Computed values

ScCuSi (space group P-62m) | r2SCAN (remark: doubtful: it includes the strain energy of another functional's geometry) | formation energy: -0.71 eV/atom
Li3Cl2I (space group I4/mmm) | PET-OMAD-S (machine-learned potential) | formation energy: -1.64 eV/atom
ordered ZnTe0.5S0.25Se0.25 (space group Amm2) | PBE+D3 (remark: doubtful: it includes the strain energy of another functional's geometry) | formation energy: -0.56 eV/atom
LiBGeO4 (space group I-4) | SevenNet-0+D3(BJ) (machine-learned potential) | formation energy: -2.19 eV/atom
MgBi2O6 (space group Pmn2_1) | PBEsol | formation energy: -1.19 eV/atom
TiNbAlC (space group P-6m2) | PBE | formation energy: -0.69 eV/atom
hexagonal ZnTe (space group P6_3mc) | LDA (remark: doubtful: it includes the strain energy of another functional's geometry) | formation energy: -0.20 eV/atom; vs measured: ZnTe (zincblende, F-43m): formation enthalpy = -119.2 kJ/mol (298 K)
CdBi2O6 (space group Pmn2_1) | BLYP (remark: doubtful: it includes the strain energy of another functional's geometry) | formation energy: -0.68 eV/atom
hexagonal TaSi2 | LDA (remark: doubtful: it includes the strain energy of another functional's geometry) | formation energy: -0.56 eV/atom; vs measured: formation enthalpy = -28 kcal/mol (approximate value)
Fe3Ni4 (space group R-3m) | r2SCAN (remark: doubtful: it includes the strain energy of another functional's geometry) | formation energy: 0.00 eV/atom
ordered Ga0.2Al0.8As0.6Sb0.4 (space group R3m) | PET-OMat-S (machine-learned potential) | formation energy: -0.30 eV/atom
NaBiO3 (space group R-3c) | AM05 | formation energy: -1.00 eV/atom
Y2TiNiO6 (space group P2_1/c) | r²SCAN+rVV10 (remark: doubtful: it includes the strain energy of another functional's geometry) | formation energy: -3.30 eV/atom
HfZrTi2W8 (space group P3m1) | r2SCAN | formation energy: -0.03 eV/atom
Y3NbO7 (space group Cmcm) | PBEsol (remark: doubtful: it includes the strain energy of another functional's geometry) | formation energy: -3.42 eV/atom
ordered NiGe0.5Si0.5 (space group Pmc2_1) | PBEsol | formation energy: -0.47 eV/atom